The complex formed by a Mg-for-Al substitution and a Sc-for-Al substitution in w-aluminium nitride (charge 0, spin 1/2, about Cs symmetry, nucleus: Al with 4 N at 1.87 to 1.90 Å, 1.9 Å from the atom with the most spin) was studied in hybrid DFT (HSE06) (remark: the isotropic part lacks core polarization), where its isotropic ²⁷Al HFCC equals -24.4 MHz and its ²⁷Al anisotropic hyperfine constant b (A∥ = a + 2b) equals 0.83 MHz.